Computed values

## interstitial H near the SiO2/Si(111) interface, 0.1 Å from interface 2 in a-SiO2, bonded to 2 Si for q = +1 and to 1 Si for q = -1
DFT (r2SCAN) results
remark: one site in one model; a metastable level in HSE06; the same calculation in HSE06 missed its lab check
ε(+1/0) − E_VBM, Si: 0.66 eV
ε(0/-1) − E_VBM, Si: 0.60 eV